DFT results

r2SCAN meta-GGA gives F segregated at the Σ5 (310)[001] symmetric tilt grain boundary in fcc Ir (substituted for the most compressed Ir atom, one solute atom per 0.94 nm² of grain boundary) (remark: this method missed its lab check) a segregation energy relative to a substitutional site in bulk Ir (negative = favorable segregation) of 0.14 eV.
r2SCAN meta-GGA predicts that Si at the Ir(111)/TaN(0001) coincidence interface with Ta-terminated WC-type TaN (most open Ir site substituted (one solute per 1.02 nm²), 16:13 commensurate cells, misorientation 13.9°, TaN strains 2.7% and 2.7%) (remark: not checked against measurements; an idealized interface, with no sites tried inside the TaN) has a segregation energy relative to a substitutional site in bulk Ir (negative = favorable segregation) of -0.12 eV.